Relaxed structures from a DFT study of Ru at the coincidence interface of Mo(110) with N-terminated wurtzite AlN(000-1)

They can include metastable forms and reference structures, such as a clean host or a free molecule. Learned potentials proposed many of the starting structures, and made any amorphous part.

A periodic cell (Al40Mo71N40Ru), relaxed in r2SCAN with the first 32 atoms held:
152
Lattice="-2.7286 7.7175 0 -10.9142 0 0 -1.0442 -0.6612 23.7837" pbc="T T T"
N -10.884 4.419 20.343
N -5.427 4.419 20.343
N -8.123 -0.19 20.369
N -2.667 -0.19 20.369
N -10.875 1.337 20.422
N -5.418 1.337 20.422
N -8.164 2.907 20.392
N -2.707 2.907 20.392
N -13.583 5.993 20.377
N -8.126 5.993 20.377
Al -9.059 1.349 21.027
Al -3.602 1.349 21.027
Al -11.819 2.879 21.017
Al -6.362 2.879 21.017
Al -9.093 4.477 21.002
Al -3.636 4.477 21.002
Al -11.752 5.965 21.004
Al -6.295 5.965 21.004
Al -11.789 -0.212 21.061
Al -6.333 -0.212 21.061
Mo -10.664 1.088 23.52
Mo -5.207 1.088 23.52
Mo -7.94 1.014 23.633
Mo -2.483 1.014 23.633
Mo -8.805 3.602 23.628
Mo -3.348 3.602 23.628
Mo -9.786 6.134 23.608
Mo -4.329 6.134 23.608
Mo -11.526 3.683 23.651
Mo -6.069 3.683 23.651
Mo -12.526 6.201 23.652
Mo -7.07 6.201 23.652
Mo -10.537 0.428 2.017
Mo -7.82 0.422 1.996
Mo -5.08 0.429 2.017
Mo -2.362 0.422 1.994
Mo -11.427 2.981 2.005
Mo -8.717 2.978 2.015
Mo -5.971 2.982 2.006
Mo -3.259 2.978 2.014
Mo -12.358 5.557 2.027
Mo -9.616 5.572 2.037
Mo -6.903 5.556 2.026
Mo -4.158 5.573 2.036
Mo -9.625 1.697 4.237
Mo -6.905 1.702 4.249
Mo -4.169 1.697 4.233
Mo -1.444 1.702 4.247
Mo -7.811 4.271 4.241
Mo -5.08 4.268 4.248
Mo -2.351 4.272 4.24
Mo -11.451 6.848 4.245
Mo -8.727 6.849 4.239
Mo -5.996 6.846 4.246
Mo -3.265 6.848 4.238
Mo -10.537 4.27 4.254
Mo -11.455 2.985 6.447
Mo -10.542 0.406 6.479
Mo -7.816 0.408 6.479
Mo -5.093 0.417 6.478
Mo -2.358 0.408 6.462
Mo -8.727 2.979 6.488
Mo -5.997 2.978 6.454
Mo -3.271 2.987 6.479
Mo -6.913 5.541 6.459
Mo -4.177 5.55 6.475
Mo -12.368 5.555 6.478
Mo -9.645 5.553 6.478
Mo -9.678 1.688 8.692
Mo -6.938 1.683 8.734
Mo -4.205 1.69 8.681
Mo -1.457 1.719 8.67
Mo -7.818 4.25 8.689
Mo -2.366 4.249 8.696
Mo -10.539 4.28 8.702
Mo -5.073 4.279 8.7
Mo -8.709 6.826 8.706
Mo -6.006 6.816 8.662
Mo -3.267 6.838 8.723
Mo -11.449 6.852 8.736
Ru -2.385 0.423 10.613
Mo -6.748 5.62 10.843
Mo -10.64 0.34 10.934
Mo -5.193 0.356 10.892
Mo -7.785 0.452 10.877
Mo -11.567 2.934 10.897
Mo -8.887 2.938 10.903
Mo -6.069 2.984 10.907
Mo -9.579 5.461 10.878
Mo -4.082 5.471 10.926
Mo -12.241 5.585 10.876
Mo -3.48 2.925 10.963
N -6.354 -0.144 12.837
N -9.019 1.35 12.766
N -3.587 1.399 12.841
N -0.825 -0.176 12.897
N -9.069 4.418 12.868
N -3.606 4.42 12.88
N -11.773 2.887 13.018
N -6.313 2.923 13.022
N -11.802 5.946 13.001
N -6.337 5.99 12.959
Al -2.663 -0.162 13.441
Al -8.154 -0.213 13.513
Al -10.844 1.366 13.519
Al -5.395 1.389 13.513
Al -8.099 2.904 13.531
Al -10.863 4.422 13.522
Al -5.41 4.456 13.523
Al -13.594 5.976 13.516
Al -8.147 5.99 13.459
Al -2.642 2.898 13.561
N -8.132 -0.176 15.393
N -2.668 -0.168 15.362
N -5.392 1.349 15.4
N -10.834 1.352 15.404
N -8.14 2.897 15.407
N -2.676 2.905 15.431
N -10.849 4.441 15.424
N -5.396 4.451 15.42
N -13.602 5.982 15.406
N -8.148 5.994 15.365
Al -6.323 -0.185 15.992
Al -0.87 -0.185 15.987
Al -9.05 1.357 16.023
Al -3.594 1.352 16.006
Al -11.771 2.895 16.005
Al -6.32 2.898 15.993
Al -3.601 4.449 16.02
Al -9.052 4.452 16.001
Al -11.787 5.984 15.986
Al -6.328 6.004 15.964
N -11.792 -0.184 17.879
N -6.333 -0.186 17.88
N -9.068 1.356 17.907
N -3.613 1.355 17.898
N -11.797 2.883 17.897
N -6.343 2.885 17.889
N -9.058 4.449 17.888
N -3.607 4.447 17.9
N -11.792 5.991 17.876
N -6.338 5.995 17.863
Al -8.134 -0.19 18.487
Al -2.679 -0.188 18.483
Al -10.875 1.345 18.508
Al -5.417 1.347 18.504
Al -8.15 2.905 18.497
Al -2.695 2.902 18.496
Al -10.876 4.438 18.465
Al -5.425 4.441 18.463
Al -13.596 5.994 18.486
Al -8.136 5.994 18.485

A slab (Al40Mo72N40Ru, net moment 4.3 μB), relaxed in r2SCAN with the first 32 atoms held:
153
Lattice="-2.7286 7.7175 0 -10.9142 0 0 0 0 34.56" pbc="T T F"
N -8.164 2.907 13.831
N -2.707 2.907 13.831
N -10.884 4.419 13.782
N -5.427 4.419 13.782
N -8.126 5.993 13.817
N -2.669 5.993 13.817
N -10.852 7.528 13.809
N -5.396 7.528 13.809
N -10.875 1.337 13.861
N -5.418 1.337 13.861
Al -9.093 4.477 14.441
Al -3.636 4.477 14.441
Al -11.752 5.965 14.443
Al -6.295 5.965 14.443
Al -9.059 1.349 14.467
Al -3.602 1.349 14.467
Al -11.819 2.879 14.457
Al -6.362 2.879 14.457
Al -9.062 7.506 14.5
Al -3.604 7.506 14.5
Mo -10.664 1.088 16.959
Mo -5.207 1.088 16.959
Mo -9.786 6.134 17.048
Mo -4.329 6.134 17.048
Mo -7.94 1.014 17.072
Mo -2.483 1.014 17.072
Mo -8.805 3.602 17.067
Mo -3.348 3.602 17.067
Mo -11.526 3.683 17.09
Mo -6.069 3.683 17.09
Mo -12.526 6.201 17.091
Mo -7.07 6.201 17.091
Ru -9.95 5.929 5.336
N -9.161 4.577 6.368
N -11.637 6.012 6.417
N -9.179 7.414 6.404
N -9.097 1.398 6.538
N -11.825 2.891 6.512
N -6.37 2.886 6.475
N -6.332 5.966 6.504
N -3.579 7.519 6.54
N -3.642 1.302 6.592
N -3.594 4.428 6.588
Al -10.884 1.38 6.897
Al -5.5 1.358 6.854
Al -8.133 2.876 6.876
Al -5.475 4.418 6.896
Al -2.638 6.012 6.87
Al -5.375 7.442 6.921
Al -2.647 2.855 6.961
Al -10.982 4.332 7.095
Al -8.007 6.027 7.071
Al -10.952 7.657 7.094
N -5.43 1.305 8.819
N -2.636 5.961 8.828
N -10.877 1.354 8.909
N -2.715 2.878 8.898
N -8.163 2.953 8.852
N -5.387 4.431 8.882
N -8.156 5.986 8.93
N -5.407 7.532 8.889
N -10.87 4.446 8.954
N -10.874 7.547 8.964
Al -6.339 2.889 9.348
Al -3.629 1.332 9.422
Al -9.087 1.401 9.413
Al -11.817 2.863 9.43
Al -3.601 4.438 9.416
Al -6.309 5.975 9.405
Al -3.591 7.523 9.377
Al -9.062 4.446 9.479
Al -11.789 5.996 9.475
Al -9.069 7.53 9.47
N -6.349 2.875 11.319
N -3.608 4.449 11.342
N -6.339 5.981 11.335
N -3.606 7.515 11.326
N -3.63 1.349 11.354
N -9.076 1.371 11.358
N -11.817 2.882 11.361
N -9.072 4.449 11.375
N -11.802 5.989 11.369
N -9.065 7.531 11.367
Al -10.882 1.339 11.894
Al -5.425 1.351 11.917
Al -8.149 2.902 11.905
Al -2.709 2.898 11.9
Al -10.89 4.428 11.89
Al -5.427 4.426 11.863
Al -8.135 5.992 11.906
Al -2.693 5.989 11.906
Al -10.875 7.542 11.898
Al -5.408 7.524 11.883
Mo -9.752 2.329 19.231
Mo -7.005 2.326 19.226
Mo -4.294 2.329 19.231
Mo -1.548 2.326 19.226
Mo -7.94 4.907 19.246
Mo -2.482 4.907 19.246
Mo -11.582 7.488 19.214
Mo -8.84 7.492 19.232
Mo -6.125 7.488 19.214
Mo -3.383 7.492 19.232
Mo -10.651 4.918 19.254
Mo -5.194 4.918 19.254
Mo -10.658 1.049 21.461
Mo -5.201 1.05 21.461
Mo -7.93 1.052 21.461
Mo -2.473 1.052 21.461
Mo -11.569 3.624 21.467
Mo -8.837 3.618 21.464
Mo -6.112 3.624 21.466
Mo -3.38 3.618 21.464
Mo -12.481 6.197 21.467
Mo -9.754 6.201 21.463
Mo -7.024 6.197 21.467
Mo -4.297 6.201 21.463
Mo -9.748 2.339 23.698
Mo -7.021 2.336 23.695
Mo -4.291 2.339 23.698
Mo -1.564 2.336 23.695
Mo -10.659 4.907 23.699
Mo -7.932 4.913 23.697
Mo -5.202 4.907 23.699
Mo -2.475 4.913 23.697
Mo -11.569 7.484 23.696
Mo -8.842 7.483 23.696
Mo -6.112 7.484 23.696
Mo -3.385 7.483 23.696
Mo -10.66 1.052 25.938
Mo -7.931 1.051 25.939
Mo -5.203 1.052 25.938
Mo -2.474 1.051 25.939
Mo -11.569 3.626 25.938
Mo -8.84 3.622 25.938
Mo -6.112 3.626 25.938
Mo -3.383 3.622 25.938
Mo -12.479 6.196 25.937
Mo -9.75 6.197 25.939
Mo -7.022 6.196 25.937
Mo -4.293 6.197 25.939
Mo -9.751 2.34 28.063
Mo -7.021 2.338 28.063
Mo -4.293 2.34 28.063
Mo -1.564 2.338 28.063
Mo -10.659 4.909 28.063
Mo -7.931 4.911 28.064
Mo -5.202 4.909 28.063
Mo -2.474 4.911 28.064
Mo -11.57 7.483 28.063
Mo -8.84 7.481 28.063
Mo -6.113 7.483 28.063
Mo -3.383 7.481 28.063

A slab (Al40Mo72N40Ru, net moment 4.3 μB), relaxed in r2SCAN with the first 32 atoms held:
153
Lattice="-2.7286 7.7175 0 -10.9142 0 0 0 0 34.56" pbc="T T F"
N -8.164 2.907 13.831
N -2.707 2.907 13.831
N -10.884 4.419 13.782
N -5.427 4.419 13.782
N -8.126 5.993 13.817
N -2.669 5.993 13.817
N -10.852 7.528 13.809
N -5.396 7.528 13.809
N -10.875 1.337 13.861
N -5.418 1.337 13.861
Al -9.093 4.477 14.441
Al -3.636 4.477 14.441
Al -11.752 5.965 14.443
Al -6.295 5.965 14.443
Al -9.059 1.349 14.467
Al -3.602 1.349 14.467
Al -11.819 2.879 14.457
Al -6.362 2.879 14.457
Al -9.062 7.506 14.5
Al -3.604 7.506 14.5
Mo -10.664 1.088 16.959
Mo -5.207 1.088 16.959
Mo -9.786 6.134 17.048
Mo -4.329 6.134 17.048
Mo -7.94 1.014 17.072
Mo -2.483 1.014 17.072
Mo -8.805 3.602 17.067
Mo -3.348 3.602 17.067
Mo -11.526 3.683 17.09
Mo -6.069 3.683 17.09
Mo -12.526 6.201 17.091
Mo -7.07 6.201 17.091
Ru -1.761 1.3 5.336
N -3.45 1.381 6.411
N -0.993 2.783 6.406
N -3.702 7.665 6.363
N -9.061 1.336 6.495
N -6.308 2.888 6.542
N -3.64 4.483 6.546
N -11.825 5.972 6.479
N -6.365 5.977 6.517
N -9.099 4.388 6.596
N -9.05 7.515 6.585
Al -5.366 1.382 6.87
Al -8.104 2.809 6.921
Al -10.957 4.443 6.859
Al -5.428 4.465 6.902
Al -2.675 5.961 6.877
Al -10.932 7.507 6.893
Al -8.103 5.942 6.958
Al -10.733 1.397 7.072
Al -2.767 3.023 7.097
Al -5.523 7.421 7.093
N -5.363 1.33 8.829
N -10.89 4.388 8.827
N -2.705 6.041 8.849
N -10.882 1.355 8.93
N -8.138 2.896 8.891
N -5.423 4.437 8.92
N -8.172 5.966 8.893
N -10.843 7.524 8.877
N -2.69 2.911 8.967
N -5.41 7.539 8.951
Al -11.794 5.983 9.343
Al -9.039 1.343 9.414
Al -6.323 2.884 9.381
Al -9.083 4.418 9.417
Al -3.627 4.488 9.408
Al -6.357 5.957 9.423
Al -9.057 7.525 9.415
Al -3.607 1.363 9.484
Al -11.802 2.892 9.475
Al -3.604 7.533 9.479
N -6.346 2.87 11.339
N -9.081 4.439 11.342
N -3.613 4.461 11.347
N -11.797 5.978 11.305
N -6.351 5.986 11.348
N -9.062 7.532 11.339
N -9.076 1.348 11.352
N -3.624 1.357 11.386
N -11.805 2.885 11.379
N -3.61 7.533 11.373
Al -10.871 1.347 11.923
Al -5.429 1.343 11.923
Al -8.154 2.897 11.891
Al -2.707 2.915 11.906
Al -10.886 4.44 11.885
Al -5.429 4.429 11.865
Al -8.151 5.986 11.892
Al -2.677 5.989 11.896
Al -10.869 7.52 11.878
Al -5.418 7.523 11.906
Mo -9.752 2.329 19.231
Mo -7.005 2.326 19.226
Mo -4.295 2.329 19.231
Mo -1.548 2.326 19.226
Mo -7.94 4.907 19.246
Mo -2.482 4.907 19.246
Mo -11.582 7.488 19.214
Mo -8.84 7.492 19.232
Mo -6.125 7.488 19.214
Mo -3.383 7.492 19.232
Mo -10.651 4.918 19.254
Mo -5.194 4.918 19.254
Mo -10.658 1.05 21.461
Mo -5.201 1.05 21.461
Mo -7.931 1.052 21.461
Mo -2.473 1.052 21.461
Mo -11.569 3.624 21.466
Mo -8.837 3.618 21.464
Mo -6.112 3.624 21.466
Mo -3.38 3.618 21.464
Mo -12.481 6.197 21.467
Mo -9.754 6.201 21.463
Mo -7.024 6.197 21.467
Mo -4.297 6.201 21.463
Mo -9.749 2.339 23.698
Mo -7.021 2.336 23.695
Mo -4.291 2.339 23.698
Mo -1.564 2.336 23.695
Mo -10.659 4.907 23.699
Mo -7.932 4.913 23.697
Mo -5.202 4.907 23.699
Mo -2.475 4.913 23.697
Mo -11.569 7.484 23.696
Mo -8.842 7.484 23.696
Mo -6.112 7.484 23.696
Mo -3.385 7.484 23.696
Mo -10.66 1.052 25.938
Mo -7.931 1.051 25.939
Mo -5.203 1.052 25.938
Mo -2.474 1.051 25.939
Mo -11.57 3.626 25.938
Mo -8.84 3.622 25.938
Mo -6.112 3.626 25.938
Mo -3.383 3.622 25.938
Mo -12.48 6.196 25.937
Mo -9.75 6.197 25.939
Mo -7.022 6.196 25.937
Mo -4.293 6.197 25.939
Mo -9.751 2.34 28.063
Mo -7.021 2.338 28.063
Mo -4.294 2.34 28.063
Mo -1.564 2.338 28.063
Mo -10.659 4.909 28.063
Mo -7.931 4.911 28.064
Mo -5.202 4.909 28.063
Mo -2.474 4.911 28.064
Mo -11.57 7.483 28.063
Mo -8.84 7.481 28.063
Mo -6.113 7.483 28.063
Mo -3.383 7.481 28.063

A slab (Al40Mo71N40Ru, net moment 6.3 μB), relaxed in r2SCAN with the first 32 atoms held:
152
Lattice="-2.7286 7.7175 0 -10.9142 0 0 0 0 34.56" pbc="T T F"
N -8.164 2.907 13.831
N -2.707 2.907 13.831
N -10.884 4.419 13.782
N -5.427 4.419 13.782
N -8.126 5.993 13.817
N -2.669 5.993 13.817
N -10.852 7.528 13.809
N -5.396 7.528 13.809
N -10.875 1.337 13.861
N -5.418 1.337 13.861
Al -9.093 4.477 14.441
Al -3.636 4.477 14.441
Al -11.752 5.965 14.443
Al -6.295 5.965 14.443
Al -9.059 1.349 14.467
Al -3.602 1.349 14.467
Al -11.819 2.879 14.457
Al -6.362 2.879 14.457
Al -9.062 7.506 14.5
Al -3.604 7.506 14.5
Mo -10.664 1.088 16.959
Mo -5.207 1.088 16.959
Mo -9.786 6.134 17.048
Mo -4.329 6.134 17.048
Mo -7.94 1.014 17.072
Mo -2.483 1.014 17.072
Mo -8.805 3.602 17.067
Mo -3.348 3.602 17.067
Mo -11.526 3.683 17.09
Mo -6.069 3.683 17.09
Mo -12.526 6.201 17.091
Mo -7.07 6.201 17.091
N -11.808 2.897 6.503
N -6.351 2.896 6.502
N -9.079 7.529 6.5
N -3.622 7.529 6.5
N -9.083 1.354 6.619
N -3.626 1.354 6.618
N -9.078 4.442 6.627
N -3.621 4.442 6.627
N -11.804 5.981 6.627
N -6.347 5.981 6.627
Al -10.946 1.354 6.898
Al -5.489 1.354 6.897
Al -8.088 2.897 6.955
Al -2.631 2.897 6.955
Al -10.915 4.376 6.963
Al -5.458 4.376 6.963
Al -8.186 6.047 6.956
Al -2.728 6.047 6.956
Al -10.816 7.528 6.954
Al -5.359 7.528 6.953
N -10.86 1.353 8.888
N -5.403 1.353 8.887
N -8.159 2.894 8.901
N -2.701 2.893 8.901
N -10.864 4.452 8.907
N -5.407 4.452 8.907
N -8.134 5.968 8.897
N -2.677 5.968 8.897
N -10.886 7.531 8.899
N -5.429 7.532 8.899
Al -9.081 1.353 9.442
Al -3.624 1.353 9.442
Al -11.793 2.887 9.399
Al -6.336 2.887 9.399
Al -9.064 4.439 9.443
Al -3.607 4.439 9.443
Al -11.794 5.987 9.441
Al -6.337 5.987 9.441
Al -9.06 7.532 9.393
Al -3.603 7.532 9.393
N -11.809 2.884 11.345
N -6.352 2.884 11.345
N -9.069 7.527 11.333
N -3.612 7.527 11.333
N -9.077 1.354 11.369
N -3.62 1.354 11.369
N -9.072 4.445 11.358
N -3.615 4.445 11.358
N -11.799 5.987 11.354
N -6.342 5.987 11.354
Al -10.883 1.344 11.902
Al -5.426 1.344 11.902
Al -8.156 2.901 11.903
Al -2.699 2.901 11.903
Al -10.887 4.43 11.88
Al -5.429 4.43 11.88
Al -8.147 5.993 11.896
Al -2.69 5.993 11.896
Al -10.867 7.529 11.895
Al -5.41 7.529 11.895
Mo -9.753 2.328 19.23
Mo -7.006 2.326 19.227
Mo -4.295 2.329 19.233
Mo -1.548 2.327 19.228
Mo -7.939 4.908 19.247
Mo -2.482 4.907 19.247
Mo -11.582 7.488 19.215
Mo -8.839 7.492 19.232
Mo -6.124 7.49 19.214
Mo -3.384 7.492 19.234
Mo -10.65 4.918 19.255
Mo -5.195 4.918 19.254
Mo -10.656 1.051 21.463
Mo -7.932 1.052 21.46
Mo -5.2 1.05 21.46
Mo -2.475 1.051 21.463
Mo -11.57 3.622 21.468
Mo -8.836 3.619 21.466
Mo -6.112 3.624 21.467
Mo -3.38 3.619 21.465
Mo -12.482 6.197 21.467
Mo -9.753 6.201 21.463
Mo -7.025 6.196 21.469
Mo -4.295 6.203 21.464
Mo -9.753 2.333 23.694
Mo -7.02 2.336 23.692
Mo -4.296 2.342 23.703
Mo -1.565 2.337 23.694
Mo -10.66 4.907 23.698
Mo -7.932 4.913 23.707
Mo -5.201 4.909 23.698
Mo -2.475 4.913 23.698
Mo -11.564 7.481 23.702
Mo -8.842 7.484 23.694
Mo -6.108 7.489 23.692
Mo -3.383 7.482 23.696
Mo -10.663 1.05 25.945
Mo -7.921 1.052 25.941
Mo -5.212 1.052 25.94
Mo -2.471 1.054 25.946
Mo -11.57 3.631 25.945
Mo -8.853 3.602 25.921
Mo -6.12 3.633 25.945
Mo -3.388 3.623 25.943
Mo -12.474 6.197 25.942
Mo -9.742 6.191 25.945
Mo -7.009 6.217 25.92
Mo -4.292 6.192 25.945
Mo -9.739 2.359 28.034
Ru -7.93 4.913 27.95
Mo -6.123 7.464 28.033
Mo -6.998 2.322 28.082
Mo -4.322 2.345 28.064
Mo -1.559 2.345 28.064
Mo -10.68 4.92 28.08
Mo -5.181 4.899 28.08
Mo -2.474 4.911 28.074
Mo -11.54 7.479 28.063
Mo -8.863 7.497 28.081
Mo -3.388 7.475 28.064

A slab (Al40Mo71N40Ru, net moment 4.3 μB), relaxed in r2SCAN with the first 32 atoms held:
152
Lattice="-2.7286 7.7175 0 -10.9142 0 0 0 0 34.56" pbc="T T F"
N -8.164 2.907 13.831
N -2.707 2.907 13.831
N -10.884 4.419 13.782
N -5.427 4.419 13.782
N -8.126 5.993 13.817
N -2.669 5.993 13.817
N -10.852 7.528 13.809
N -5.396 7.528 13.809
N -10.875 1.337 13.861
N -5.418 1.337 13.861
Al -9.093 4.477 14.441
Al -3.636 4.477 14.441
Al -11.752 5.965 14.443
Al -6.295 5.965 14.443
Al -9.059 1.349 14.467
Al -3.602 1.349 14.467
Al -11.819 2.879 14.457
Al -6.362 2.879 14.457
Al -9.062 7.506 14.5
Al -3.604 7.506 14.5
Mo -10.664 1.088 16.959
Mo -5.207 1.088 16.959
Mo -9.786 6.134 17.048
Mo -4.329 6.134 17.048
Mo -7.94 1.014 17.072
Mo -2.483 1.014 17.072
Mo -8.805 3.602 17.067
Mo -3.348 3.602 17.067
Mo -11.526 3.683 17.09
Mo -6.069 3.683 17.09
Mo -12.526 6.201 17.091
Mo -7.07 6.201 17.091
Ru -7.222 4.383 5.338
N -6.431 3.033 6.367
N -8.909 4.466 6.413
N -6.45 5.869 6.406
N -9.095 1.346 6.506
N -3.64 1.341 6.47
N -3.607 4.421 6.504
N -11.764 5.974 6.543
N -9.098 7.571 6.541
N -11.78 2.883 6.587
N -3.642 7.475 6.593
Al -5.402 1.33 6.874
Al -2.747 2.873 6.893
Al -10.827 4.468 6.873
Al -2.645 5.895 6.918
Al -5.5 7.531 6.854
Al -10.886 7.552 6.896
Al -10.831 1.311 6.957
Al -8.254 2.786 7.094
Al -5.28 4.482 7.077
Al -8.225 6.111 7.093
N -5.432 1.41 8.847
N -10.823 4.413 8.836
N -5.431 7.48 8.821
N -10.899 1.334 8.892
N -2.659 2.888 8.879
N -5.429 4.438 8.938
N -2.68 5.985 8.886
N -10.878 7.532 8.913
N -8.142 2.903 8.951
N -8.147 5.999 8.96
Al -9.088 1.325 9.432
Al -3.611 1.35 9.351
Al -11.79 2.887 9.418
Al -3.579 4.43 9.406
Al -11.779 5.979 9.372
Al -3.626 7.505 9.415
Al -9.084 7.575 9.406
Al -6.338 2.894 9.482
Al -9.06 4.451 9.477
Al -6.344 5.987 9.469
N -3.619 1.346 11.322
N -11.802 2.885 11.349
N -3.612 4.439 11.339
N -11.794 5.973 11.324
N -9.066 7.545 11.343
N -3.62 7.523 11.339
N -9.087 1.353 11.364
N -6.351 2.886 11.383
N -9.075 4.447 11.374
N -6.339 5.989 11.365
Al -10.887 1.34 11.907
Al -5.413 1.344 11.912
Al -8.165 2.896 11.915
Al -2.702 2.893 11.885
Al -10.891 4.433 11.89
Al -5.418 4.436 11.89
Al -8.15 6.003 11.898
Al -2.682 5.984 11.882
Al -10.872 7.523 11.88
Al -5.414 7.534 11.9
Mo -9.754 2.328 19.23
Mo -7.008 2.324 19.229
Mo -4.297 2.331 19.229
Mo -1.552 2.325 19.227
Mo -7.94 4.907 19.246
Mo -11.582 7.486 19.212
Mo -8.84 7.493 19.235
Mo -6.125 7.488 19.213
Mo -3.383 7.492 19.233
Mo -10.651 4.916 19.254
Mo -5.196 4.918 19.253
Mo -2.483 4.907 19.25
Mo -10.657 1.045 21.454
Mo -5.198 1.045 21.465
Mo -7.936 1.054 21.466
Mo -2.476 1.055 21.454
Mo -11.563 3.618 21.471
Mo -8.837 3.619 21.471
Mo -6.114 3.625 21.466
Mo -3.384 3.62 21.462
Mo -12.479 6.194 21.465
Mo -9.753 6.198 21.463
Mo -7.026 6.194 21.474
Mo -4.303 6.204 21.467
Mo -9.744 2.35 23.713
Mo -7.018 2.336 23.691
Mo -4.294 2.335 23.698
Mo -1.566 2.331 23.68
Mo -10.659 4.91 23.7
Mo -7.932 4.912 23.711
Mo -5.205 4.904 23.7
Mo -2.476 4.912 23.683
Mo -11.568 7.485 23.697
Mo -8.846 7.481 23.693
Mo -6.119 7.469 23.711
Mo -3.385 7.486 23.682
Mo -7.921 1.046 25.918
Mo -2.479 1.041 25.942
Mo -10.657 1.059 25.941
Mo -5.215 1.053 25.917
Mo -11.585 3.633 25.939
Mo -6.136 3.641 25.945
Mo -3.383 3.618 25.917
Mo -12.483 6.198 25.917
Mo -9.728 6.178 25.946
Mo -4.279 6.187 25.939
Mo -8.83 3.619 25.952
Mo -7.035 6.196 25.953
Mo -9.767 2.291 28.007
Mo -10.72 4.876 28.013
Mo -5.144 4.938 28.015
Mo -6.097 7.528 28.007
Mo -6.958 2.239 28.054
Mo -1.605 2.337 28.052
Mo -4.301 2.382 28.055
Mo -2.476 4.91 28.069
Mo -11.564 7.439 28.055
Mo -3.345 7.479 28.052
Mo -8.905 7.576 28.054

A slab (Al40Mo72N40Ru, net moment 0.8 μB), relaxed in r2SCAN with the first 32 atoms held:
153
Lattice="-2.7286 7.7175 0 -10.9142 0 0 0 0 34.56" pbc="T T F"
N -8.164 2.907 13.831
N -2.707 2.907 13.831
N -10.884 4.419 13.782
N -5.427 4.419 13.782
N -8.126 5.993 13.817
N -2.669 5.993 13.817
N -10.852 7.528 13.809
N -5.396 7.528 13.809
N -10.875 1.337 13.861
N -5.418 1.337 13.861
Al -9.093 4.477 14.441
Al -3.636 4.477 14.441
Al -11.752 5.965 14.443
Al -6.295 5.965 14.443
Al -9.059 1.349 14.467
Al -3.602 1.349 14.467
Al -11.819 2.879 14.457
Al -6.362 2.879 14.457
Al -9.062 7.506 14.5
Al -3.604 7.506 14.5
Mo -10.664 1.088 16.959
Mo -5.207 1.088 16.959
Mo -9.786 6.134 17.048
Mo -4.329 6.134 17.048
Mo -7.94 1.014 17.072
Mo -2.483 1.014 17.072
Mo -8.805 3.602 17.067
Mo -3.348 3.602 17.067
Mo -11.526 3.683 17.09
Mo -6.069 3.683 17.09
Mo -12.526 6.201 17.091
Mo -7.07 6.201 17.091
Ru -12.645 7.494 5.327
N -9.175 1.242 6.391
N -11.892 6.112 6.373
N -3.45 7.55 6.414
N -11.826 2.937 6.525
N -9.096 4.427 6.494
N -3.641 4.436 6.528
N -9.06 7.508 6.497
N -3.579 1.343 6.589
N -6.368 2.853 6.556
N -6.318 5.968 6.582
Al -5.448 1.304 6.926
Al -8.178 2.913 6.851
Al -2.673 2.965 6.934
Al -10.863 4.416 6.872
Al -5.395 4.364 6.944
Al -8.2 5.963 6.895
Al -5.324 7.514 6.874
Al -10.95 1.483 7.084
Al -2.786 5.883 7.089
Al -10.736 7.557 7.07
N -8.17 2.847 8.834
N -5.372 7.522 8.82
N -5.389 1.346 8.888
N -2.699 2.885 8.912
N -5.439 4.431 8.903
N -10.898 4.492 8.855
N -8.115 5.976 8.875
N -10.882 7.533 8.931
N -10.872 1.368 8.954
N -2.683 5.992 8.95
Al -9.068 4.434 9.341
Al -3.598 1.347 9.424
Al -11.811 2.934 9.413
Al -6.358 2.874 9.389
Al -3.632 4.417 9.423
Al -6.332 5.981 9.411
Al -9.033 7.515 9.408
Al -9.073 1.357 9.477
Al -11.793 5.99 9.476
Al -3.599 7.54 9.471
N -6.359 2.877 11.339
N -9.071 4.438 11.31
N -6.335 5.994 11.335
N -9.066 7.524 11.336
N -3.614 1.342 11.356
N -9.077 1.354 11.383
N -11.807 2.898 11.354
N -3.621 4.442 11.351
N -11.798 5.99 11.371
N -3.617 7.532 11.366
Al -5.423 1.343 11.899
Al -10.885 1.357 11.915
Al -8.159 2.908 11.901
Al -2.702 2.9 11.896
Al -10.874 4.435 11.881
Al -5.434 4.428 11.87
Al -8.144 5.981 11.878
Al -2.693 5.984 11.904
Al -10.861 7.531 11.906
Al -5.417 7.525 11.912
Mo -9.752 2.329 19.231
Mo -7.005 2.326 19.226
Mo -4.295 2.329 19.231
Mo -1.548 2.326 19.226
Mo -7.94 4.907 19.246
Mo -2.482 4.907 19.246
Mo -11.582 7.488 19.214
Mo -8.84 7.492 19.232
Mo -6.125 7.488 19.214
Mo -3.383 7.492 19.232
Mo -10.651 4.918 19.254
Mo -5.194 4.918 19.254
Mo -10.658 1.049 21.461
Mo -5.201 1.049 21.461
Mo -7.931 1.052 21.461
Mo -2.473 1.052 21.461
Mo -11.569 3.624 21.467
Mo -8.837 3.618 21.464
Mo -6.112 3.624 21.466
Mo -3.38 3.618 21.464
Mo -12.481 6.197 21.467
Mo -9.754 6.201 21.463
Mo -7.024 6.197 21.467
Mo -4.297 6.201 21.463
Mo -9.748 2.339 23.698
Mo -7.021 2.336 23.695
Mo -4.291 2.339 23.698
Mo -1.564 2.336 23.695
Mo -10.659 4.907 23.699
Mo -7.932 4.913 23.697
Mo -5.202 4.907 23.699
Mo -2.475 4.913 23.697
Mo -11.569 7.484 23.696
Mo -8.842 7.483 23.696
Mo -6.112 7.484 23.696
Mo -3.385 7.483 23.696
Mo -10.66 1.052 25.938
Mo -7.931 1.051 25.939
Mo -5.203 1.052 25.938
Mo -2.474 1.051 25.939
Mo -11.569 3.625 25.938
Mo -8.84 3.622 25.938
Mo -6.112 3.625 25.938
Mo -3.383 3.622 25.938
Mo -12.479 6.196 25.937
Mo -9.75 6.197 25.939
Mo -7.022 6.196 25.937
Mo -4.293 6.197 25.939
Mo -9.751 2.34 28.063
Mo -7.021 2.338 28.063
Mo -4.294 2.34 28.063
Mo -1.564 2.338 28.063
Mo -10.659 4.909 28.063
Mo -7.931 4.911 28.064
Mo -5.202 4.909 28.063
Mo -2.474 4.911 28.064
Mo -11.57 7.483 28.063
Mo -8.84 7.481 28.063
Mo -6.113 7.483 28.063
Mo -3.383 7.481 28.063
